{"formula": "β-Si3N4(0001) with surface group densities of 6.0 nm⁻² (OH) and 6.0 nm⁻² (NH)", "case": "reaction O-H* + Mo(C6H6)2 → O-Mo(C6H6)(C6H6·H)*, 1.50 nm² supercell", "xc": "rev-vdW-DF2//r2SCAN+rVV10", "remark": "r2SCAN+rVV10 missed its lab check on barriers; a lower path may exist; a structure isn't fully relaxed; the slab has a lower form", "apparent barrier (transition state vs. separated reactants) [eV]": 0.86}
{"formula": "bare TiN(100)", "case": "reaction [C4H7O]* + RuCp2 → C5H5* + [C4H7O]Ru(C5H5)* (RuCp2 = bis(cyclopentadienyl)ruthenium) at a full inhibitor layer of butanal (bound by butanal → C4H7O* + ½ H2; 5.6 per nm²), 1.78 nm² cell", "xc": "rev-vdW-DF2//r2SCAN+rVV10", "remark": "not checked against measurements; from a constrained structure, not a true saddle", "apparent barrier (transition state vs. separated reactants) [eV]": 5.32}
{"formula": "a-Al2O3 with an OH site density of 7.2 sites/nm²", "case": "reaction [C5H7O2]* + Mo(CO)6 → [C5H7O2]Mo(CO)5* + CO at a full inhibitor layer of acetylacetone (enol) (bound by Hacac + OH* → C5H7O2* + H2O; 3.6 per nm²), 1.11 nm² supercell", "xc": "optB88-vdW//r2SCAN+rVV10", "remark": "not checked against measurements; one patch of a glass that a learned potential made; the slab has a lower form", "apparent barrier (transition state vs. separated reactants) [eV]": 0.51, "activation barrier from the adsorbed state [eV]": 1.18, "ΔE_rxn (separated reactants → adsorbed products) [eV]": 0.23, "reaction energy from the separated reactants to the separated products [eV]": 0.25}
{"formula": "hydroxylated monoclinic ZrO2(-111), with 4.5 bridging OH per nm²", "case": "reaction O-H* + Ru(tmm)(CO)3 → O-Ru(CO)3(tmm·H)* (Ru(tmm)(CO)3 = tricarbonyl(trimethylenemethane)ruthenium) at a full inhibitor layer of acetylacetone (enol) (bound by Hacac + OH* → C5H7O2* + H2O; 3.0 per nm²), less one molecule per cell,, 1.33 nm² cell", "xc": "HSE06-D3(BJ)//r2SCAN+rVV10", "remark": "not checked against measurements; the reference layer relaxed to a lower form", "apparent barrier (transition state vs. separated reactants) [eV]": 1.06, "activation barrier from the adsorbed state [eV]": 1.73, "inhibitor-induced shift in transition-state energy (inhibited minus uninhibited surface, each at its best site) [eV]": 0.88, "ΔE_rxn (separated reactants → adsorbed products) [eV]": 0.29}
{"formula": "bare (110) face of molybdenum", "case": "reaction [C4H9S]* + Ru(EtCp)2 → EtCp* + [C4H9S]Ru(EtCp) (Ru(EtCp)2 = bis(ethylcyclopentadienyl)ruthenium) at a full inhibitor layer of butanethiol (bound by BuSH → C4H9S* + ½ H2; 5.9 per nm²), 1.54 nm² supercell", "xc": "optB88-vdW//r2SCAN+rVV10", "remark": "not checked against measurements; a structure isn't fully relaxed; an inhibitor lifts off the surface, over an unknown barrier; from a constrained structure, not a true saddle", "apparent barrier (transition state vs. separated reactants) [eV]": 8.45, "activation barrier from the adsorbed state [eV]": 9.10}
{"formula": "bare (111) face of copper", "case": "reaction RuO4 → RuO3* + O* at a full inhibitor layer of acetic acid (bound by AcOH → C2H3O2* + ½ H2; 6.7 per nm²), less one molecule per cell,, 1.48 nm² supercell", "xc": "rev-vdW-DF2//r2SCAN+rVV10", "remark": "not checked against measurements; the inhibitors move aside, over an unknown barrier", "apparent barrier (transition state vs. separated reactants) [eV]": -0.39, "activation barrier from the adsorbed state [eV]": 1.16, "inhibitor-induced shift in transition-state energy (inhibited minus uninhibited surface, each at its best site) [eV]": 1.41, "ΔE_rxn (separated reactants → adsorbed products) [eV]": -0.46}
{"formula": "a-SiO2 with an OH site density of 4.1 sites/nm²", "case": "reaction O-H* + Hf(NMe2)4 → O-Hf(NMe2)3* + HNMe2 (Hf(NMe2)4 = tetrakis(dimethylamido)hafnium) at a full inhibitor layer of 1,3-diisopropylimidazol-2-ylidene (bound by IiPr + H* → C9H17N2*; 0.7 per nm²), 1.45 nm² supercell", "xc": "r2SCAN+rVV10", "remark": "not checked against measurements; from a constrained structure, not a true saddle; one patch of a glass that a learned potential made; the slab has a lower form", "apparent barrier (transition state vs. separated reactants) [eV]": -1.12, "activation barrier from the adsorbed state [eV]": 0.39}
{"formula": "bare (0001) face of ruthenium", "case": "reaction Ru(tmm)(CO)3 → Ru(tmm)(CO)3* (between the inhibitors; Ru(tmm)(CO)3 = tricarbonyl(trimethylenemethane)ruthenium) at a full inhibitor layer of thiophene (bound by thiophene → C4H4S*; 2.5 per nm²), less one molecule per cell,, 1.57 nm² supercell", "xc": "optB88-vdW//r2SCAN+rVV10", "remark": "not checked against measurements; the top may be a constrained point on the way into the layer", "apparent barrier (transition state vs. separated reactants) [eV]": -0.35, "activation barrier from the adsorbed state [eV]": 0.51}
{"formula": "bare (110) face of tungsten", "case": "reaction Mo(CO)6 → Mo(CO)5* + CO* at a full inhibitor layer of aniline (bound by aniline → C6H6N* + ½ H2; 2.0 per nm²), less one molecule per cell,, 1.48 nm² supercell", "xc": "rev-vdW-DF2//r2SCAN+rVV10", "remark": "not checked against measurements; from a constrained structure, not a true saddle; other bonds change too", "apparent barrier (transition state vs. separated reactants) [eV]": -5.23, "inhibitor-induced shift in transition-state energy (inhibited minus uninhibited surface, each at its best site) [eV]": -0.39}
{"formula": "Si(100) (2×1) reconstructed surface with every dimer atom capped by one H", "case": "reaction MoO2Cl2 → MoOCl2* + O*, 1.18 nm² supercell", "xc": "HSE06-D3(BJ)//r2SCAN+rVV10", "remark": "r2SCAN+rVV10 missed its lab check on barriers; a spin crossing wasn't calculated; a structure isn't fully relaxed; the path was followed in a higher electronic state", "apparent barrier (transition state vs. separated reactants) [eV]": 0.54}
{"formula": "a-Hf2Si2O5N2", "case": "reaction Si-N + H2O → Si-OH + H-N of one molecule with one Si-N bond, at one 1.69 Å bond picked as typical, with the attacked Si bonded to 3 O and 1 N, and the leaving N to 2 Si and 1 Hf at angles of 121° and 139° to the bond", "xc": "r2SCAN on r2SCAN+rVV10 geometries", "remark": "barely checked against measurements; a learned potential made the glass; probably about 0.2 eV too low, to judge by coupled cluster on molecules; the search is unsure in glasses with a metal; the attacked bond doesn't fully break", "energy of the activated complex relative to the free gas and the bare glass [eV]": 2.29}
{"formula": "a-HfO2 with an OH site density of 6.7 sites/nm²", "case": "reaction O-[C8H11O2Si]* + Hf(NMe2)4 → O-Hf(NMe2)3* + [C8H11O2Si]NMe2* (Hf(NMe2)4 = tetrakis(dimethylamido)hafnium) at a full inhibitor layer of trimethoxy(phenyl)silane (bound by SiPh(OMe)3 + H* → SiC8H11O2* + CH4O; 2.5 per nm²), less one molecule per cell,, 1.19 nm² supercell", "xc": "rev-vdW-DF2//r2SCAN+rVV10", "remark": "not checked against measurements; an unconfirmed saddle; one patch of a glass that a learned potential made; the reference layer relaxed to a lower form", "apparent barrier (transition state vs. separated reactants) [eV]": 0.67, "activation barrier from the adsorbed state [eV]": 1.49}
{"formula": "silicon-rich hydrogenated amorphous silicon nitride (SiN:H) with 13% H (modelled as Si52N56H16)", "case": "reaction Si-Si + HF → Si-F + H-Si of one molecule with one Si-Si bond, at one 2.44 Å bond picked for a low product, with the attacked Si bonded to 3 N and 1 Si, and the leaving Si to 3 N and 1 Si at angles of 90°, 114° and 119° to the bond", "xc": "r2SCAN on r2SCAN+rVV10 geometries", "remark": "barely checked against measurements; the glass is a bond-switching model; probably about 0.2 eV too low, to judge by coupled cluster on molecules; the highest of 2 saddles; a higher saddle may lie on the way", "energy of the activated complex relative to the free gas and the bare glass [eV]": 1.48, "reaction barrier measured from the molecule's most stable state beside the bond [eV]": 0.51}
{"formula": "a-GeS2", "case": "reaction S-S + HF → S-F + H-S of one molecule with one S-S bond, lowest of all such bonds tested", "xc": "rev-vdW-DF2 on r2SCAN+rVV10 geometries", "remark": "barely checked against measurements; a learned potential made the glass; probably about 0.2 eV too low, to judge by coupled cluster on molecules", "energy of the activated complex relative to the free gas and the bare glass [eV]": 1.69}
{"formula": "amorphous SiO2 with one OH group to six Si (modelled as Si36O75H6)", "case": "reaction Si-O + H2 → Si-H + H-O of one molecule with one Si-O bond, at one 1.62 Å bond picked as typical, with the attacked Si bonded to 4 O, and the leaving O to 2 Si at an angle of 131° to the bond", "xc": "r2SCAN on r2SCAN+rVV10 geometries", "remark": "barely checked against measurements; the glass is a bond-switching model; probably about 0.2 eV too low, to judge by coupled cluster on molecules", "energy of the activated complex relative to the free gas and the bare glass [eV]": 2.74, "reaction barrier measured from the molecule's most stable state beside the bond [eV]": 2.21}
{"formula": "a-Ta2O5 with an OH site density of 4.7 sites/nm²", "case": "reaction O-[C3H9Si]* + HfCl4 → O-HfCl3* + [C3H9Si]Cl at a full inhibitor layer of (dimethylamino)trimethylsilane (bound by SiMe3(NMe2) + H* → SiC3H9* + C2H7N; 3.9 per nm²), 1.27 nm² supercell", "xc": "ωB97M-V//r2SCAN+rVV10", "remark": "not checked against measurements; a higher saddle may lie on the way; one patch of a glass that a learned potential made; the slab has a lower form", "apparent barrier (transition state vs. separated reactants) [eV]": 2.02, "activation barrier from the adsorbed state [eV]": 2.50}
{"formula": "OH-covered wurtzite CoO(0001) (5.7 bridging OH/nm²) as a model for the native oxide on Co", "case": "reaction [C6H5N]H* + MoCl5 → [C6H5N]MoCl4* + HCl at a full inhibitor layer of aniline (bound by aniline + OH* → C6H6N* + H2O; 3.6 per nm²), 1.40 nm² supercell", "xc": "optB88-vdW//r2SCAN+rVV10", "remark": "not checked against measurements; from a constrained structure, not a true saddle; its electronic state is in doubt; this method nearly closes the oxide's gap", "apparent barrier (transition state vs. separated reactants) [eV]": -1.12}
{"formula": "amorphous InGaZnO4", "case": "reaction In-O + H2O → In-OH + H-O of one molecule with one In-O bond, mean over 3 typical bonds", "xc": "rev-vdW-DF2 on r2SCAN+rVV10 geometries", "remark": "barely checked against measurements; a learned potential made the glass; probably about 0.2 eV too low, to judge by coupled cluster on molecules; the search is unsure in glasses with a metal; at some sites the attacked bond doesn't fully break; a higher saddle may lie on the way; at some sites a higher saddle may lie on the way", "energy of the activated complex relative to the free gas and the bare glass [eV]": 1.38}
{"formula": "hydrogenated amorphous Si network (H12Si108) in which 10% of the atoms are H", "case": "reaction Si-Si + HF → Si-F + H-Si of one molecule with one Si-Si bond, at one 2.43 Å bond picked for a low product, with the attacked Si bonded to 4 Si, and the leaving Si to 4 Si at angles of 62°, 91° and 119° to the bond", "xc": "rev-vdW-DF2 on r2SCAN+rVV10 geometries", "remark": "barely checked against measurements; a learned potential made the glass; other bonds change too; some cells of the glass have a lower form; probably about 0.2 eV too low, to judge by coupled cluster on molecules; the highest of 2 saddles", "energy of the activated complex relative to the free gas and the bare glass [eV]": 0.19}
{"formula": "Si44N62H26 supercell representing amorphous SiN:H with 20 at% H", "case": "reaction Si-N + H2 → Si-H + H-N of one molecule with one Si-N bond, attack on the Si of an SiN4 unit at one 1.75 Å bond chosen for a low saddle point, leaving N shared by 3 Si at 116° and 133° to that bond", "xc": "PBE0-D3(BJ) on r2SCAN+rVV10 geometries", "remark": "barely checked against measurements; the glass is a bond-switching model; other bonds change too; probably about 0.2 eV too low, to judge by coupled cluster on molecules; the attacked bond doesn't fully break", "energy of the activated complex relative to the free gas and the bare glass [eV]": 1.10, "reaction barrier measured from the molecule's most stable state beside the bond [eV]": 1.11}
{"formula": "clean C54-TiSi2(001)", "case": "reaction Si(nPr)(OMe)3 → Si(nPr)(OMe)2* + OMe* (Si(nPr)(OMe)3 = trimethoxy(propyl)silane), 1.57 nm² supercell", "xc": "optB88-vdW//r2SCAN+rVV10", "remark": "r2SCAN+rVV10 missed its lab check on barriers; the slab has a lower form", "apparent barrier (transition state vs. separated reactants) [eV]": -2.09}
{"formula": "OSG (SiCOH) with one methyl group per Si atom (modeled as Si22C22O33H66)", "case": "reaction Si-CH3 + HCl → Si-Cl + CH4 of one molecule with one Si-CH3 bond, scissile bond of 1.84 Å chosen to give a low-energy transition structure, attacked Si center bearing 3 O and 1 C, departing C bearing 3 H and 1 Si, angled 111°, 111° and 112° from that bond", "xc": "PBE0-D3(BJ) on r2SCAN+rVV10 geometries", "remark": "barely checked against measurements; the glass is a bond-switching model; probably about 0.2 eV too low, to judge by coupled cluster on molecules", "energy of the activated complex relative to the free gas and the bare glass [eV]": 1.29, "reaction barrier measured from the molecule's most stable state beside the bond [eV]": 1.78}
{"formula": "hydrogenated amorphous silicon carbonitride (a-SiCN:H, 39 at.% H, Si36N22C28H54 cell)", "case": "reaction Si-CH3 + NH3 → Si-NH2 + CH4 of one molecule with one Si-CH3 bond, lowest of all such bonds tested", "xc": "rev-vdW-DF2 on r2SCAN+rVV10 geometries", "remark": "barely checked against measurements; the glass is a bond-switching model; probably about 0.2 eV too low, to judge by coupled cluster on molecules", "energy of the activated complex relative to the free gas and the bare glass [eV]": 1.47}
{"formula": "bare (111) face of platinum", "case": "reaction Hf(NMe2)4 → C8H23HfN4* + H* (by C-H scission; Hf(NMe2)4 = tetrakis(dimethylamido)hafnium) at a full inhibitor layer of (dimethylamino)trimethylsilane (bound by SiMe3(NMe2) → SiC5H14N* + ½ H2; 1.8 per nm²), 1.67 nm² supercell", "xc": "r2SCAN+rVV10", "remark": "not checked against measurements; from a constrained structure, not a true saddle", "apparent barrier (transition state vs. separated reactants) [eV]": -0.17, "activation barrier from the adsorbed state [eV]": 0.62, "inhibitor-induced shift in transition-state energy (inhibited minus uninhibited surface, each at its best site) [eV]": 3.35}